Computed values

ordered Zr0.5Ti0.5N(001) surface (space group Pmmn, #59), slab thickness = 12.4 Å by PET-OMAD-S (machine-learned potential) → surface energy 2.76 J/m²
Mn1 Sb2 Si1(11-20) surface (space group P3m1, #156), slab thickness = 4.0 Å by MACE-MPA-0 (machine-learned potential) → surface energy 0.34 J/m²